Simulation summary

When the (100) surface of WMo2Ge6 (Fmmm) (7.0 Å film) is calculated with r2SCAN, the density of states within about 0.2 eV of the Fermi energy is 0.676 states/eV per atom.

We ran HISS on Al2GaN2P (P3m1, no. 156) and found that its density of states within about 0.2 eV of the Fermi energy is 0.023 states/eV per atom.

We ran LDA on the (10-11) surface of Co3Ga2Al2 (R-3m) (10.2 Å film) and found that its density of states within about 0.2 eV of the Fermi energy is 0.772 states/eV per atom and its maximum local spin moment is 0.000 μB.

We ran r2SCAN on the (001) surface of TaPt4 (I4/m) (11.7 Å film) and found that its density of states within about 0.2 eV of the Fermi energy is 0.677 states/eV per atom.

When the (101) surface of Al2Co3Mo (P4/mmm, no. 123) (5.2 Å film) is calculated with HSE06, the density of states within about 0.2 eV of the Fermi energy is 0.293 states/eV per atom.

We ran MS0 on RuPdZnGa (F-43m) and found that its density of states within about 0.2 eV of the Fermi energy is 0.309 states/eV per atom and its average v_F is 7.128 10⁵ m/s.

When a slab cut parallel to the (0001) plane of Pd4Sc3Mg2 (about 9 Å thick (on the ordered crystal's own axes), with Hf for the outermost Sc) is calculated with PBEsol, the density of states within about 0.2 eV of the Fermi energy is 0.834 states/eV per atom.

When a (001) film of SrMgZn (about 8 Å thick (on the ordered crystal's own axes), with Ba for the outermost Sr) is calculated with HSE06, the density of states within about 0.2 eV of the Fermi energy is 0.737 states/eV per atom.